{"formula": "HfPt2Se5Te", "sg": "Cm, #8", "xc": "DFT (LDA)", "remark": "doubtful: it includes the strain energy of another functional's geometry", "formation enthalpy [eV atom⁻¹]": -0.58}
{"formula": "Cd2MgSe2Te", "sg": "Imm2, #44", "xc": "DFT-PBEsol", "remark": "without LO-TO splitting", "top zone-centre optical mode [cm^-1]": 276}